formula  space group  method  remark  result
Zr4CoS8  C2/m  HSE06  -  calculated VBM–CBM gap 0.00 eV
TiCs2Se3  C2/m  HSE06  -  calculated minimum vertical gap between the valence and conduction bands 2.09 eV; calculated band gap with SOC 2.08 eV
W2MoCoB3  Cmcm  r2SCAN  metallic, and in good metals electrons carry most of the heat  Pugh's ratio B/G 1.61; longitudinal elastic wave velocity (v_l) 7.04 km s⁻¹; transverse elastic wave velocity v_t 4.11 km s⁻¹; average sound speed v_avg 4.56 km s⁻¹; Debye temperature θ_D 626 K; lower limit of lattice thermal conductivity 1.8 W m-1 K-1
LaIn7  Fm-3m  r2SCAN  -  nearest-neighbour spacing d(In–In) 3.37 Å; shortest La–In bond length 3.37 Å
Ir5Ta4Ti  P4/mmm  r2SCAN  -  unscreened Drude plasma frequency ħω_p 6.39 eV; smallest principal Drude plasma energy ħω_p 5.45 eV; lowest volume plasmon energy E_p 14.55 eV; solar absorptance of an opaque sample 41 %; T_vis of a 10 nm film 18 %; width of the hyperbolic frequency range 0.00 eV
Pt3YCa2  Cmmm  r2SCAN  -  R at λ = 450 nm 53 %; R at λ = 550 nm 66 %; R at λ = 633 nm 72 %; R at λ = 650 nm 72 %
AuFeMn2N  P4/mmm  r2SCAN  -  ε″ (interband, 0.5 eV) 26; ε″ (interband, 0.75 eV) 24; ε″ (interband, 1 eV) 24; ε″ (interband, 1.25 eV) 19; ε″ (interband, 1.5 eV) 19; ε″ (interband, 2 eV) 18
SrBaLi2AsP  P3m1  r2SCAN  -  mean net atomic charge of Li from Bader analysis 0.85 e; mean net atomic charge of Ba from Bader analysis 1.29 e; mean net atomic charge of Sr from Bader analysis 1.40 e; mean net atomic charge of As from Bader analysis -2.19 e; mean net atomic charge of P from Bader analysis -2.21 e
CdPb2O2IBr  Cm  r2SCAN shifted to the HSE06 gap + spin-orbit coupling  -  principal refractive index at 589 nm (axis inclined 46° to c) 2.39; n (E ∥ b, λ = 589 nm) 2.50; principal refractive index at 589 nm (13° from a) 2.57
FeCrSb  F-43m  r2SCAN  -  plasma energy ħω_p 3.90 eV; √⟨v_F²⟩ 4.14 ×10⁵ m/s; bulk resistivity × electron mean free path 14.8 ×10⁻¹⁶ Ω m²; transport spin polarization 68 %
LaMg3Ga2  Immm  r2SCAN  -  CIELAB lightness L* 83; a* (CIELAB colour) -2; CIELAB b* (+ yellow, − blue) 0.00; chroma (C*_ab) 2
Nb3LaBa4O12  Fmm2  r2SCAN  -  Nb 4d orbital occupancy per atom 2.8; centre of gravity of the occupied Nb 4d states with respect to the Fermi energy -5.70 eV; O 2p orbital occupancy per atom 5.0; centre of gravity of the occupied O 2p states with respect to the Fermi energy -5.26 eV
Au3MgCa2  P-3m1  r2SCAN  -  shortest Mg–Au bond length 2.85 Å; shortest Ca–Au bond length 2.97 Å
NpScTl2S4  P2/m  r2SCAN+rVV10  -  E(VB) − E(VB−1) in the spin channel of the valence-band maximum 0.43 eV
Co2K3F7  C2  r2SCAN+U  -  average on-site plus induced spin moment μ_s per Co 3 Bohr magnetons
PtTi6As2  P-62m  r2SCAN  -  Ti 3d orbital occupancy per atom 3.0; centre of gravity of the occupied Ti 3d states with respect to the Fermi energy -1.61 eV; Pt 5d orbital occupancy per atom 8.7; centre of gravity of the occupied Pt 5d states with respect to the Fermi energy -4.66 eV; As 4s orbital occupancy per atom 1.6; centre of gravity of the occupied As 4s states with respect to the Fermi energy -11.94 eV